DFT results

Within r²SCAN, Ga4Ge3O12 in C2/m is found to have a calculated density of 5.89 g/cm3, an E_hull (compound itself excluded from the hull) of 11 meV per atom and a cohesive energy of 4.95 eV atom⁻¹.
Within r2SCAN's bands fitted to HSE06's (with spin-orbit coupling), beta-bismuth arsenate (temperature: 900, bands: hse06, carriers: electrons, doping: 19) is found to have a SOC-included HSE06 gap of the input bands of 3.84 eV.
Within r²SCAN, Mg3Zn3Mn2Mo7ON14 in P3m1 is found to have a thermal-conductivity-weighted median phonon mean free path at room temperature from r2SCAN BTE calculations of 18.9 nm, a 4ph scattering rate Γ_4ph normalised by the total rate for heat-carrying modes at room temperature (BTE with r2SCAN force constants) of 11.5 % and a κL(isotopically pure)/κL(natural) − 1 (r2SCAN, 300 K) of 18.7 %.
Within r2SCAN+U, Ba3WO6 (tribarium tungstate) in No. 2 is found to have a volume of 16.6 Å³/atom.
Ag2ZnIn7(112) in No. 139 was studied in r²SCAN, where its work function equals 4.07 eV.
Within r²SCAN, Cs2Hg15Cd2 in No. 166 is found to have a calculated density of 10.29 g/cm3, an E_hull (compound itself excluded from the hull) of 39 meV per atom, a cohesive energy of 0.66 eV atom⁻¹ and an electronic density of states at the Fermi level N(EF) of 0.39 per eV per atom.
Within r2SCAN+U, KCuO2 in C2/m is found to have a calculated energy band gap of 1.25 eV.
CoFeSe2 in No. 115 was studied in HSEsol, where its calculated energy band gap equals 2.47 eV.
Within r2SCAN+U, Cu3GeTa2NbO11 in C2/c is found to have a heat of formation of -2.27 eV atom⁻¹.
Within r2SCAN+rVV10, LaY3Rh3PtSbTe3 in No. 160 is found to have a heat of formation of -1.26 eV atom⁻¹.
Within r2SCAN+rVV10, Sb3AsSe5S in No. 156 is found to have a bulk modulus K of 36 GPa.
Within HSE, Cu2GeO3 in No. 36 is found to have a heat of formation of -1.04 eV atom⁻¹.
VRu in Pmma was studied in r²SCAN, where its net spin moment equals 0.00 μB per atom.
Hf2ONCl2 in No. 160 was studied in r²SCAN, where its calculated density equals 7.18 g/cm3, its E_hull (compound itself excluded from the hull) equals 110 meV per atom, its cohesive energy equals 6.19 eV atom⁻¹ and its electronic density of states at the Fermi level N(EF) equals 0.19 per eV per atom.
Within r2SCAN+D4, BiAsO3 in No. 34 is found to have a net spin moment of 0.00 μB per atom.
K2Si2O5 (potassium disilicate) in No. 148 (temperature: 300) was studied in Boltzmann equation in PET-MAD, on a structure that the potential relaxed and DFT didn't, where its MLIP-predicted mean relative line width of the phonon modes at room temperature from the Peierls-Boltzmann equation equals 10.15 %.